Calculated properties

Q: What does r2SCAN+rVV10 give for the reaction Si-H* + AlCl3 → Si-AlCl2* + HCl (ligand exchange on a hydrogen-ended surface) on Si(111), with one H on each top Si atom (1.15 nm² cell) (remark: its k-points omit Γ, so the gap may be too wide)?
A: The E$_{LUMO}$ − E$_{vac}$ of the slab after reaction, with any gaseous byproduct removed is -4.02 eV.